- an extra Co atom in amorphous Y2O3, charge +1, Fermi level at mid-gap, mean over cells' lowest sites: r2SCAN+rVV10 on r2SCAN geometries (remark: not checked against measurements; a learned potential made the glass; the glass settled further in some cells) solution energy relative to bulk Co 0.59 eV, solution energy with a gas-phase Co atom as reference -4.30 eV
- WC [P-6m2], Ga on W's site: r2SCAN (remark: not checked against measurements) Ga impurity formation energy, referenced to bulk Ga and bulk W 4.83 eV
- interstitially incorporated Mo in amorphous La₂Si₂O₇, q = +5 e, Fermi level in mid-gap, arithmetic mean over the global-minimum sites of the cells: PBEsol on r2SCAN geometries (remark: not checked against measurements; a learned potential made the glass) solution energy relative to bulk Mo 0.84 eV, solution energy with a gas-phase Mo atom as reference -6.27 eV
- NbAl₃ [I4/mmm], Ag_Al, lowest of the nonequivalent sites, elemental-reference or zero-vacancy-energy bounds for the rich limits, equilibrium with other compounds disregarded: PBEsol on r2SCAN geometries (remark: not checked against measurements) defect formation energy of dissolved Ag, Nb-rich chemical potentials, bulk Ag reference 0.29 eV, defect formation energy of dissolved Ag, Al-rich chemical potentials, bulk Ag reference 0.86 eV